Crystal; Symmetry; Theory; Remark; Result
Ta2Ge; I4/mcm, #140; r²SCAN; -; net magnetic moment μ 0.00 μB per atom
Ni(001) on TiO2-ended SrTiO3(001) (cubic perovskite structure); -; r2SCAN+rVV10 with HSE06 band edges; -; n-type barrier height 0.355 eV
BiMgCdInO6; R3, #146; r²SCAN; -; "shear modulus μ 64 GPa; Young's modulus 168 GPa"
Cr(110)/ML ZrSe2 junction; -; r2SCAN+rVV10 with HSE06 band edges; "the sheet didn't stay whole; this method failed a lab check: a barrier's change between two contacts, against spectra"; "n-type barrier height 0.504 eV; p-type barrier height 0.538 eV"
MgSe(100)/InPO4(011) interface; -; r2SCAN+rVV10 with HSE06 band edges; -; "valence band step from the substrate to the film 2.54 eV; conduction band step from the substrate to the film 0.544 eV"
PbMg2O4; P4122, #91; r²SCAN; -; "shear modulus μ 63 GPa; Young's modulus 163 GPa"
ZrTe(10-11) on a CaO(100) substrate, lattice match 2; -; r2SCAN+rVV10 with HSE06 band edges; this method failed a lab check: a barrier's change between two metals on one substrate; "n-type barrier height 0.790 eV; p-type barrier height 4.52 eV"
F-43m InP(110) on Pm-3m BaZrO3(110); -; r2SCAN+rVV10 with HSE06 band edges; -; "valence band step from the substrate to the film 2.64 eV; conduction band step from the substrate to the film -0.655 eV"
Fm-3m BaO(100) on P4/nmm LaSF(001), fit 2; -; r2SCAN+rVV10; -; "work of separation 0.348 J/m^2; minimum distance across the interface d_min 3.37 Å; interface dipole potential -1.18 eV"
SrO(100) on tetragonal ZrO2(001); -; r2SCAN+rVV10; -; "work of separation 0.973 J/m^2; minimum distance across the interface d_min 2.55 Å; interface dipole potential -2.11 eV"
I41/amd TiO2(101) on Cmc21 K2S3(100); -; r2SCAN+rVV10 with HSE06 band edges; -; "valence band step from the substrate to the film -2.84 eV; conduction band step from the substrate to the film -1.61 eV"
NaI(100)/PdS(001) interface; -; r2SCAN+rVV10 with HSE06 band edges; -; "valence band step from the substrate to the film -0.449 eV; conduction band step from the substrate to the film 3.14 eV"
rock salt-structured TaC(110) covered by TiN(001); -; r2SCAN+rVV10; -; "work of separation 3.01 J/m^2; work of adhesion Wad (at most 2γ_metal) 3.01 J/m^2; wetting angle 46.6 °; interface spacing 2.16 Å"
interface of Al0.375In0.625As with GaSb0.75As0.25, strained to InP (001); -; HSE06 + spin-orbit coupling; -; "conduction band step from the first layer to the second layer 0.274 eV; valence band step from the second layer to the first layer -0.789 eV; calculated energy gap of the first layer 1.15 eV; calculated energy gap of the second layer 0.634 eV"
Ti(10-11) on MgO2H2(0001); -; r2SCAN+rVV10; this method failed a lab check: work of separation; work of separation 0.690 J/m^2
Pmmn CuTe(001) on P42/mnm TaO2(100); -; r2SCAN+rVV10; -; "work of separation 0.254 J/m^2; minimum distance across the interface d_min 3.23 Å; contact potential difference -0.0582 eV"
MoO3 on GaSe; -; HSE06 with r2SCAN's spin-orbit shift; unreliable, as it has next to no gap; "calculated energy gap of the bottom layer 2.98 eV; calculated energy gap of the top layer 3.04 eV"
Pt(111) on Ga7Te10(01-12); -; r2SCAN+rVV10; -; "minimum distance across the interface d_min 2.38 Å; interface dipole potential 0.886 eV"
Mg2GeO4(110) on ScAlN2(010) [wurtzite (10-10)], lattice match 2; -; r2SCAN+rVV10; -; "work of separation 1.94 J/m^2; minimum distance across the interface d_min 1.95 Å; interface dipole potential 0.303 eV"
TaB2(0001) on Ca5P3O12F(0001); -; r2SCAN+rVV10; this method failed a lab check: work of separation; work of separation 0.683 J/m^2
δ-NbN(100) on a MgO(100) substrate, lattice match 2; -; r2SCAN+rVV10 with HSE06 band edges; this method failed a lab check: a barrier's change between two metals on one substrate; "n-type barrier height 2.01 eV; p-type barrier height 4.68 eV"
NH4Lu2Be2F11; R3, #146; r²SCAN; -; ΔEf -3.07 eV per atom
LiCl(100) on Cs2PtCl6(100); -; r2SCAN+rVV10; -; "work of separation 0.153 J/m^2; minimum distance across the interface d_min 2.61 Å; interface dipole potential 0.542 eV"
Ta2Ni3Be; P63/mmc, #194; r²SCAN; -; volume per atom 12.2 A^3/atom